Simulation summary

crystal & case & method & remark & ΔG at 25 °C from the lower to the upper of the two points defining the ωB97M-V barrier [kJ/mol] \\
\hline
the aqueous cleavage of the Si-N bond of SiF3-N(SiH3)2 (a cluster model of silicon nitride) by F⁻ with NH4⁺ & 3 further explicit waters, etchant at 1 mol/L, its parts already together, associative path & B3LYP-D4/C-PCM & this method missed its lab check; ωB97M-V's Si-N barriers are far below those from measured etch rates & 43.8 \\
the aqueous cleavage of the Si-Si bond of Si(OSiH3)3-SiH3 (a cluster model of silicon under its native oxide) by HF & 3 further explicit waters, etchant at 1 mol/L, associative path & B3LYP-D4/C-PCM & this method missed its lab check & 125.5 \\
the aqueous cleavage of the Si-N bond of Si(OPO(OH)2)(OH)2-NHSiH3 (a cluster model of nitride in phosphoric acid) by HF & 3 further explicit waters, etchant at 1 mol/L, associative path & B3LYP-D4/C-PCM & this method missed its lab check; ωB97M-V's Si-N barriers are far below those from measured etch rates & 31.5 \\
acidic hydrolysis of the SiC or SiCO cluster model Si(OH)3-CH2SiH3 at its Si–C bond by H3O⁺ in the aqueous phase & 2 extra explicit H2O, [etchant] = 1 M, dissociative mechanism & B3LYP-D4/C-PCM & this method missed its lab check; probably too high, as the hydronium must stay beside the bond & 148.1 \\
the aqueous cleavage of the Si-H bond of Si-H at a corner of a ten-atom cage cut from silicon and capped with H, as on a (111) face (a cluster model of silicon) by HF2⁻ & 3 further explicit waters, etchant at 1 mol/L, associative path & B3LYP-D4/C-PCM & this method missed its lab check & 140.8 \\
HF-induced gallium–nitrogen bond cleavage in [Ga(OH)3–NH2]⁻(aq) (a molecular model of GaN under basic conditions) & 3 additional explicit water molecules, 1 M etchant, pathway in which the metal first binds the incoming group & B3LYP-D4/C-PCM & this method missed its lab check; the metal has fewer neighbors than in many solids, so may react far more easily than its film; the metal may hold too few waters; ωB97M-V's barriers on metals are below measured ones & 17.0 \\
aqueous cleavage of the Si-N bond of Si(OSi(OH)3)(OH)2-NHSiH3 (a cluster model of nitride with silica on it) by HF & extra explicit waters: 3, etchant: 1 M, mechanism: associative & B3LYP-D4/C-PCM & this method missed its lab check; ωB97M-V's Si-N barriers are far below those from measured etch rates & 33.2 \\
aqueous cleavage of the In-O bond of In(OH)2(H2O)-OSn(OH)3 (a cluster model of an oxide of In, Ga, Zn or Sn, such as IGZO or ITO) by water & pure-water hydrolysis, 3 explicit water molecules added & B3LYP-D4/C-PCM & this method missed its lab check; the metal has fewer neighbors than in many solids, so may react far more easily than its film; the metal may hold too few waters; ωB97M-V's barriers on metals are below measured ones; forms with a further bridge, which can be much lower, were left out & 35.5 \\
aqueous cleavage of the In-O bond of In(OH)2(H2O)-OSn(OH)3 (a cluster model of an oxide of In, Ga, Zn or Sn, such as IGZO or ITO) by HF2⁻ & 3 additional explicit water molecules, 1 M etchant, pathway in which the metal first binds the incoming group & B3LYP-D4/C-PCM & this method missed its lab check; rough, as its top isn't a saddle; the metal has fewer neighbors than in many solids, so may react far more easily than its film; the metal may hold too few waters; ωB97M-V's barriers on metals are below measured ones; forms with a further bridge, which can be much lower, were left out & 26.1 \\
the aqueous cleavage of the Si-N bond of Si(CH2SiH3)(OH)2-NHSiH3 (a cluster model of SiCN) by HF2⁻ & 3 further explicit waters, etchant at 1 mol/L, associative path & B3LYP-D4/C-PCM & this method missed its lab check; ωB97M-V's Si-N barriers are far below those from measured etch rates & 65.7 \\
breaking of the Si-Sn bond in a cluster model of SiGeSn, SiH2(OH)-SnH3, on reaction with HF2⁻ in the aqueous phase & direct mechanism with no adduct intermediate, 3 additional explicit waters, etchant concentration 1 mol/L & B3LYP-D4/C-PCM & this method missed its lab check & 61.7 \\
aqueous oxidation of the Ge-H bond of GeH(GeH3)2-H (a cluster model of germanium) by H2O2 with F⁻ & 1 mol dm⁻³ preassociated etchant, 3 further water molecules treated explicitly, oxidation in one elementary step & B3LYP-D4/C-PCM & this method missed its lab check; B3LYP-D4 and ωB97M-V disagree, so the saddle may be misplaced; ωB97M-V's barriers for Ge and SiGe are far above those from measured etch rates & 118.0 \\
oxidation of the Ge–H bond in the germanium cluster model Ge(GeH3)(OH)2-H by HO2⁻ in water & microsolvated by 3 additional H2O, c(etchant) = 1 mol/L, oxidation in multiple steps & B3LYP-D4/C-PCM & this method missed its lab check; ωB97M-V's barriers for Ge and SiGe are far above those from measured etch rates & 93.2 \\
the aqueous cleavage of the Si-Si bond of Si(SiH3)2(OH)-SiH3 (a cluster model of silicon) by NH2O⁻ & 3 further explicit waters, etchant at 1 mol/L, associative path & B3LYP-D4/C-PCM & this method missed its lab check & 59.8 \\
aqueous cleavage of the Si-O bond of SiF3-OAs(OH)2 (a cluster model of arsenic-doped oxide) by acid hydrolysis with H3O⁺ & extra explicit waters: 3, etchant: 1 M, mechanism: associative & B3LYP-D4/C-PCM & this method missed its lab check; probably too high, as the hydronium must stay beside the bond & 43.5 \\
Si(OSiH3)F2–OSiH3 + H2O (aqueous Si–O cleavage assisted by HF, SiO2 cluster model) & extra explicit waters: 3, etchant: 1 M, mechanism: associative & B3LYP-D4/C-PCM & this method missed its lab check & 62.6 \\
aqueous-phase Cl2 oxidation of the SiH(SiH3)2-SiH3 cluster model of Si at its Si-Si bond & +3 explicit H2O, 1 M etchant, 1-step oxidation & B3LYP-D4/C-PCM & this method missed its lab check & 82.8 \\
NH3 attack on a WO2(OH)-OWO2OH cluster representing WO3 with W–O bond rupture in aqueous medium & 3 additional explicit water molecules, 1 M etchant, pathway in which the metal first binds the incoming group & B3LYP-D4/C-PCM & this method missed its lab check; the metal has fewer neighbors than in many solids, so may react far more easily than its film; the metal may hold too few waters; ωB97M-V's barriers on metals are below measured ones; forms with a further bridge, which can be much lower, were left out & 82.7 \\
aqueous cleavage of the Si-H bond of Si(SiH3)(PH2)(OH)-H (a cluster model of silicon with phosphorus) by HF & extra explicit waters: 3, etchant: 1 M, mechanism: associative & B3LYP-D4/C-PCM & this method missed its lab check & 74.2 \\
aqueous oxidation of the Si-Si bond of SiH(GeH3)(SiH3)-SiH3 (a cluster model of SiGe) by HO2⁻ & microsolvated by 3 additional H2O, c(etchant) = 1 mol/L, oxidation in multiple steps & B3LYP-D4/C-PCM & this method missed its lab check & 60.5 \\
scission of the Si-N bond of Si(OH)3-NH2 (a Si3N4 model cluster) by H2PO4⁻ in aqueous solution & extra explicit waters: 3, etchant: 1 M, mechanism: associative & B3LYP-D4/C-PCM & this method missed its lab check; ωB97M-V's Si-N barriers are far below those from measured etch rates & 22.2 \\
Si–Si bond cleavage in the silicon cluster model Si(SiH3)2(OH)-SiH3 by HF2⁻ in the presence of NH4⁺ in aqueous solution & 1 M pre-complexed etchant, +3 explicit H2O, associative route & B3LYP-D4/C-PCM & this method missed its lab check & 106.1 \\
water-induced Sn–O bond scission in aqueous Sn(OH)3-OSn(OH)3 (a molecular model of SnO2) & 1 further explicit water, in pure water, hydrolysis & B3LYP-D4/C-PCM & this method missed its lab check; the metal has fewer neighbors than in many solids, so may react far more easily than its film; the metal may hold too few waters; ωB97M-V's barriers on metals are below measured ones; forms with a further bridge, which can be much lower, were left out & 28.6 \\
reaction of the F⁻ anion with Ge(SiH3)(OH)2–SiH3 (model compound for SiGe) that cleaves the Ge–Si linkage in water & extra explicit waters: 2, etchant: 1 M, mechanism: associative & B3LYP-D4/C-PCM & this method missed its lab check; ωB97M-V's barriers for Ge and SiGe are far above those from measured etch rates & 116.9 \\
the aqueous cleavage of the Ge-H bond of GeF3-H by F⁻ & 3 further explicit waters, etchant at 1 mol/L, associative path & B3LYP-D4/C-PCM & this method missed its lab check; ωB97M-V's barriers for Ge and SiGe are far above those from measured etch rates & 102.1 \\
nucleophilic cleavage by F⁻ of the Si–N bond in the Si(OH)3-NHSi(OH)3 cluster model of Si3N4 in aqueous media & extra explicit waters: 3, etchant: 1 M, mechanism: associative & B3LYP-D4/C-PCM & this method missed its lab check; ωB97M-V's Si-N barriers are far below those from measured etch rates & 61.0 \\
HF attack on a GaCl2(H2O)-PH2 cluster representing GaP with Ga–P bond rupture in aqueous medium & 3 additional explicit water molecules, 1 M etchant, pathway in which the metal first binds the incoming group & B3LYP-D4/C-PCM & this method missed its lab check; the metal has fewer neighbors than in many solids, so may react far more easily than its film; the metal may hold too few waters; ωB97M-V's barriers on metals are below measured ones & 28.5 \\
scission of the Si-N bond of Si(NHSiH3)2(OH)-NHSiH3 (a Si3N4 model cluster) by H2PO4⁻ in aqueous solution & extra explicit waters: 3, etchant: 1 M, mechanism: associative & B3LYP-D4/C-PCM & this method missed its lab check; ωB97M-V's Si-N barriers are far below those from measured etch rates & 65.5 \\
the aqueous cleavage of the Si-Si bond of Si(SiH3)(SnH3)(OH)-SiH3 (a cluster model of SiGeSn) by OH⁻ & 3 further explicit waters, etchant at 1 mol/L, associative path & B3LYP-D4/C-PCM & this method missed its lab check & 63.5 \\
breaking of the Ge-Sn bond in a cluster model of GeSn, GeH2(OH)-SnH3, on reaction with OH⁻ in the aqueous phase & direct mechanism with no adduct intermediate, 3 additional explicit waters, etchant concentration 1 mol/L & B3LYP-D4/C-PCM & this method missed its lab check & 82.7 \\
the aqueous cleavage of the Ga-As bond of GaCl2(H2O)-AsH2 (a cluster model of GaAs) by H3PO4 & 3 further explicit waters, etchant at 1 mol/L, a path on which the metal first binds the new group & B3LYP-D4/C-PCM & this method missed its lab check; the metal has fewer neighbors than in many solids, so may react far more easily than its film; the metal may hold too few waters; ωB97M-V's barriers on metals are below measured ones & 47.9 \\
Si–O scission in SiO2 by F⁻(aq) with NH4⁺(aq) (cluster model: Si(OSiH3)(OH)2-OSiH3) & 1 M pre-complexed etchant, +3 explicit H2O, associative route & B3LYP-D4/C-PCM & this method missed its lab check & 75.5 \\